a-In-Ga-O (cation ratio In:Ga = 1:2), O atom (bonded to 1 In and 2 Ga; 3.87 Å from the defect) at an O vacancy (charge +2; the missing O was bonded to 1 In and 2 Ga; nearest metals In at 1.9 Å, Ga at 2.0 Å, Ga at 2.1 Å, In at 3.3 Å and In at 3.4 Å)
functional: HSE06 on r2SCAN geometries
remark: such values missed their lab check; a learned potential made the glass; includes a lasting rearrangement of the glass
¹⁷O NMR quadrupolar coupling parameter C_Q: 6.02 MHz

single Ru adatom on α-cristobalite SiO2(101) with 4.9 Si-H per nm², surface reactions not excluded
functional: HSE06+D3(BJ)//r2SCAN+rVV10
remark: the same calculation in r2SCAN+rVV10 missed its lab check; it reacts with the surface, and a lower structure may well be missing
adatom adsorption energy vs. free atom, sign chosen so that positive means bound: 1.95 eV